With a mean-field microkinetic model on optB88-vdW//rev-vdW-DF2 (worse than guessing on published processes), we obtain for thermal ALD of Cu on Cu(111) from [Cu(iPr-amd)]2, then AlH3(N(CH3)3) (doses: 10 Pa for 2 s then 100 Pa for 10 s, with 5 s purges, iPr-amd: N,N'-diisopropylacetamidinate) (remark: this model missed its lab check; the precursor already loosens a ligand as it lands; the model has no sink for the precursor's carbon, so any that stays limits growth; unlimited, CVD-like growth from an endless supply of gas, off the film's composition, with solid CuAl favoured; the co-reactant alone keeps depositing its own metal) a net Cu growth per cycle (100 °C) of 18 atoms/nm².